First-principles data

Q: What does HSE06 give for yttrium diselenide (YSe2) (C2/m, No. 12)?
A: The calculated band gap is 2.40 eV.

Q: What does HSE06 give for Na3InI2Cl4 (P-1) (+2% biaxial strain in the (001) plane)?
A: The strain normal to the (001) plane is -1.511 %.

Q: What does r²SCAN give for Cu2HgZrSe2Te2 (Fmm2, No. 42)?
A: The volume is 27.3 Å³/atom.

Task: estimate the r²SCAN+rVV10 result for Cs2SrCaBr6 (Fm-3m, No. 225).
Answer: calculated smallest direct gap 5.009 eV

Q: What does HSE03 give for magnesia (MgO) (P6_3mc, No. 186)?
A: The calculated smallest direct gap is 4.991 eV.
When MgO (Fm-3m) is measured, the band gap is 7.6 eV.

Q: What does HSE06 give for Mg2CdSc6Zn3 (Cmmm, No. 65)?
A: The density of states within about 0.4 eV of the Fermi level is 0.611 states/eV per atom.

Q: What does vdW-DF-cx give for Sr2PtSe (R-3m, No. 166)?
A: The energy of formation is -1.40 eV/atom.

Task: estimate the PBEsol result for FeCo3Ni2 (P2/m, No. 10) (remark: without LO-TO splitting).
Answer: top optical phonon 294 cm-1

Q: What does LDA give for chalcopyrite CdSnSb2 (remark: without LO-TO splitting)?
A: The top optical phonon is 184 cm-1.

Task: estimate the optB88-vdW result for WMo5Pt2 (P-4m2) (remark: doubtful).
Answer: density of states within about 0.2 eV of the Fermi level 1.027 states/eV per atom

Task: estimate the PBEsol result for Zr2AuAg (P4mm, No. 99).
Answer: energy of formation -0.37 eV/atom

Task: estimate the MACE-MPA-0 (machine-learned potential) result for MgNiO2 (I41/amd) (-1% biaxial strain in the (001) plane) (remark: not the ground state).
Answer: energy relative to the unstrained cell 1.720 meV/atom and mean in-plane stress, positive in tension -2.912 GPa

Q: What does PBEsol give for LuSbS (I4/mmm) (on the lattice of LuSbSe)?
A: The density of states within about 0.2 eV of the Fermi level is 0.079 states/eV per atom.

Q: What does r²SCAN give for BaLa3Al8 (P3m1, No. 156)?
A: The energy of formation is -0.42 eV/atom.

Task: estimate the HSE06 result for Cs3RbPd2Te4 (C2, No. 5) (remark: doubtful: it includes the strain energy of another functional's geometry).
Answer: energy of mixing from Cs2PdTe2 and Rb2PdTe2 in the Immm structure 2.578 meV/atom

Task: estimate the mBEEF result for HfTiSi (I4/mmm).
Answer: volume 16.8 Å³/atom